DFT results

formula, symmetry, case, theory, remark, result
AlAs (aluminum arsenide), -, "Sb_{Al}, neutral", HSE06 (partly with r2SCAN force constants) + T-matrix and Boltzmann transport, "the same calculation in r2SCAN missed its lab check; from a small supercell, whose images affect the defect strongly; the force constants are rough", threshold defect concentration (lowering the lattice thermal conductivity at 300 K by 10%) 1.1e+18 cm⁻³; threshold defect concentration (lowering the lattice thermal conductivity at 300 K by 50%) 1.8e+19 cm⁻³
IrHCl⁺ → Cl⁺ + IrH in the gas phase, -, -, ωB97M-V//ωB97X-D3(BJ), not checked against measurements, dissociation energy at 0 K 7.33 eV
low-density a-InGaZnO4 (ρ = 5.24 g/cm³), -, "O atom (bonded to 1 In, 1 Ga and 1 Zn; to 2 In, 1 Ga and 1 Zn without the defect; 2.65 Å from the defect) at interstitial H (charge +1; as a hydroxyl; nearest metals Zn at 2.5 Å, Zn at 2.6 Å, Zn at 2.6 Å, In at 2.7 Å and In at 3.2 Å)", HSE06 on r2SCAN geometries, such values missed their lab check; a learned potential made the glass; includes a lasting rearrangement of the glass, quadrupole coupling C_Q of ¹⁷O 4.99 MHz
KAu4Sn6, Fddd, "r2SCAN structure, axes a < b < c", DFT-r2SCAN, -, ballistic conductance per area (across the (001) plane) 0.163 ×10¹⁵ S/m²; ballistic conductance per area (across the (100) plane) 0.316 ×10¹⁵ S/m²; ballistic conductance per area (across the (010) plane) 0.339 ×10¹⁵ S/m²; ballistic conductance per area (across the (110) plane) 0.327 ×10¹⁵ S/m²; ballistic conductance per area (across the (101) plane) 0.304 ×10¹⁵ S/m²; ballistic conductance per area (across the (011) plane) 0.324 ×10¹⁵ S/m²
the reaction CH3CHCH2* → CH3CHCH* + H* on Ni(111), -, -, harmonic transition-state theory on optB88-vdW//rev-vdW-DF2, the same calculation in rev-vdW-DF2 missed its lab check on barriers, "log10 of the forward rate constant in s⁻¹ (200 °C) 7.9; log10 of the forward rate constant in s⁻¹ (300 °C) 8.8; log10 of the forward rate constant in s⁻¹ (400 °C) 9.5; log10 of the backward rate constant in s⁻¹ (300 °C, per site at unit coverages) 8.1; log10 of the reaction probability per collision from the gas (300 °C) -0.1"
H atom elimination from SiHBrI2 upon gas-phase electron capture to leave the SiBrI2⁻ anion, -, -, PBE0-D3(BJ)//ωB97X-D3(BJ), not checked against measurements, thermochemical threshold energy at 0 K 0.30 eV
NH2(ads) → NH(ads) + H(ads) on the Mo(111) surface, -, -, rev-vdW-DF2, -, N-H distance in the transition state (breaking bond) 1.50 Å; magnitude of the transition state's imaginary frequency (rigid slab) 1384 cm-1; net Bader charge on the adsorbate in the transition state -0.94 e; zero-point correction to the forward barrier -0.22 eV
4H-SiC, P63mc, "V_{Si}-P_{C} associate, on the hexagonal site of Si and the quasi-cubic site of C, net spin 0 μB at charge -1 and 1 μB at charge -2, in a metastable form at charge -2", DD-r2SCAN, the same atoms are lower as another defect, mass-weighted displacement ΔQ between the charge states (-1/-2) 1.99 amu^½ Å; largest displacement of an atom between the charge states (-1/-2) 0.28 Å
MgO (magnesium oxide), -, "Zr_{Mg}, charge +2, no free-carrier scattering", HSE06 (partly with r2SCAN force constants) + T-matrix and Boltzmann transport, the same calculation in r2SCAN missed its lab check on dopants that give free carriers; the defect's scattering is probably a little low, threshold defect concentration (lowering the lattice thermal conductivity at 300 K by 10%) 2.4e+19 cm⁻³; threshold defect concentration (lowering the lattice thermal conductivity at 300 K by 50%) 3.9e+20 cm⁻³
the reaction Mo(NH)* → Mo* + NH* on Mo/N-terminated β-Mo2N(001), -, -, optB88-vdW//rev-vdW-DF2, this method puts whole depositions too far uphill; the program warned about an electronic state, reaction energy (each species adsorbed separately) 0.08 eV
"7 atomic planes of B1 TiN(111), Ti-terminated, between CsCl-type IrAl(110) electrodes", -, "listed from the bottom up, matched at 6:10:6 surface cells, strained by up to 1.3%, each crystal's close-packed rows turned from the last one's by 19° then 19°", PBEsol + Landauer transport, the same calculation in r2SCAN missed its lab check on sharp joins of pure metals; an idealized interface, specific resistance 9.23 fΩ m²; mean electron reflection probability 74.7 %; Landauer conductance per area 0.08093 ×10¹⁵ S/m²
cyclo[CH(SiI)CHCHCHCH]* decomposition to adsorbed cyclopentadienyl and SiI* over Si-terminated tetragonal MoSi2(112), -, -, r2SCAN+rVV10//rev-vdW-DF2, the same calculation in rev-vdW-DF2 missed its lab check, activation barrier from the adsorbed reactant 1.04 eV
amorphous SiO2 with 4.1×10¹⁴ OH/cm², -, "reaction WF6 → WF5* + F* (opening one of the surface's Si-O bonds), 1.45 nm² cell, gas at 10 Pa", transition-state theory on rev-vdW-DF2//r2SCAN+rVV10, "this method missed its lab check on sticking probabilities; one patch of a glass that a learned potential made; the product can fall back, so it assumes a further step that takes 1 s; the slab has a lower form; with estimated vibrations", "log10 of the net rate per site in s⁻¹, ignoring competing reactions (150 °C) -7.6; log10 of the net rate per site in s⁻¹, ignoring competing reactions (250 °C) -6.5; log10 of the net rate per site in s⁻¹, ignoring competing reactions (350 °C) -7.2; log10 of the net rate per site in s⁻¹, ignoring competing reactions (450 °C) -8.1"
Fe adatom on freestanding h-BN monolayer with one B vacancy and 3 O substituents on its rim, -, -, HSE06+rVV10 on r2SCAN+rVV10 geometries, not checked against measurements; assumes that the spin changes freely, barrier to pass through the sheet from where it lands 2.67 eV
the gas-phase dissociative electron attachment e⁻ + CH2FCF3 → CH2FCF2 + F⁻, -, "parent molecule: 1,1,1,2-tetrafluoroethane", PBE0-D3(BJ)//ωB97X-D3(BJ), not checked against measurements, thermochemical threshold energy at 0 K 1.98 eV
gaseous Hf(NMe2)4(NCMe), -, NCMe: acetonitrile, PBE0-D3(BJ), -, dipole moment 6.90 D; HOMO energy -5.02 eV; calculated HOMO-LUMO gap 4.31 eV; zero-point energy 973.7 kJ/mol; standard entropy at 298 K 727 J/(mol K); harmonic wavenumber of the strongest infrared band 2939 cm-1